First-principles data

1. Mo4As3P [Pm], V_P[0] center, 32 atoms per supercell, pure elements as reference: r2SCAN+SOC (remark: doubtful: it includes the strain energy of another functional's geometry) formation energy 3.56 eV